First-principles data

Task: estimate the r²SCAN result for an In atom (bonded to 6 O; 3.74 Å from the defect) at interstitial H (charge -1; as H on metal; nearest metals Ga at 1.6 Å, Zn at 1.8 Å, Ga at 3.0 Å, Zn at 3.2 Å and Ga at 3.3 Å) in low-density a-InGaZnO4 (ρ = 5.24 g/cm³) (remark: such values missed their lab check, which had only other elements; a learned potential made the glass; usually not the lowest form at this charge).
Answer: ¹¹⁵In C_Q 124 MHz and asymmetry parameter of the nuclear quadrupole interaction 0.47

Task: estimate the r²SCAN on r²SCAN+rVV10 geometries result for a surface Ti atom (bonded to 5 N, and to O of the adsorbate; 0.1 Å below the adsorbate-free surface's top heavy atom; one of 3 alike) beside intact adsorbed tricarbonyl(2,3-dimethylbutadiene)ruthenium on bare TiN(100) surface (coverage 0.86 per nm²).
Answer: ground-state Bader charge of Ti 1.89 e, Bader atomic charge q(Ti) in the core-hole final state, hole charge counted 1.51 e and range of initial-state Ti 2p3/2 core-level shifts among like atoms (max − min) 0.06 eV

Q: What does rev-vdW-DF2 give for CH2OH adsorbed on (0001)-oriented Ru precovered with ethylbenzene at 1.3 × 10¹⁴ molecules/cm² (1.59 nm² cell, PhEt: ethylbenzene)?
A: The net Bader charge of the adsorbate is -0.33 e, the ΔWF on adsorption is -0.13 eV and the wavenumber of the stiffest harmonic adsorbate mode is 3444 1/cm.

Q: What does r²SCAN-D4//ωB97X-D3(BJ) give for the gas-phase ion-pair formation e⁻ + TiH3(SH) → TiH2(SH)⁺ (rearranged) + H⁻ + e⁻ (remark: not checked against measurements)?
A: The thermochemical onset at 0 K is 8.96 eV.

Task: estimate the GGA-PBEsol result for the band of the bend of OH bonded to Si (4 modes per cell) at the reacting site after the step O-H* + SiMe3Cl → O-SiMe2Cl* + CH4 on α-cristobalite SiO2(101) with 4.9 single silanols per nm² (1.6 nm² cell) (remark: not checked against measurements; the product may have lower forms).
Answer: surface-normal component of the infrared intensity per cell 180 km/mol

Task: estimate the r²SCAN result for an interstitial H atom paired with a F-for-O substitution in monoclinic hafnium dioxide (P21/c) (charge -2, at a 4-fold site of O, C1 symmetry, atom: the defect's H, with 3 Hf, 4 O and 1 F as neighbours).
Answer: on-site force constant along the stiffest axis (all other atoms fixed) 10.9 eV/Å², second-largest eigenvalue of the single-atom Hessian (all other atoms frozen) 7.21 eV/Å², on-site force constant along the softest direction (all other atoms fixed) 3.41 eV/Å² and decrease in harmonic zero-point energy on replacing hydrogen with deuterium 73 meV

Q: What does r²SCAN give for substitutional Mg in c-elemental silicon (remark: this charge state isn't settled)?
A: The μ_Mg in the PAW sphere at defect charge state q = -1 is 0.03 μB.

Q: What does HISS give for As on Si's site in β-Si3N4 (P63/m) (net spin 0 μB at charge -1 and 1 μB at charge -2) (remark: it has rearranged away from the named sites; one charge is never the lowest (negative U); such values missed their lab check)?
A: The Franck–Condon energy EFC in final charge state -1, from the ground-state geometry of initial charge state -2 is 1.96 eV, the dimensionless Huang–Rhys coupling constant S for the defect relaxing in charge state -1 from its charge -2 geometry is 37, the effective vibrational quantum ħΩ at charge -1 along the generalized coordinate Q between charge states -1 and -2 is 50 meV, the Franck–Condon energy EFC in final charge state -2, from the ground-state geometry of initial charge state -1 is 1.58 eV, the dimensionless Huang–Rhys coupling constant S for the defect relaxing in charge state -2 from its charge -1 geometry is 49 and the effective vibrational quantum ħΩ at charge -2 along the generalized coordinate Q between charge states -1 and -2 is 29 meV.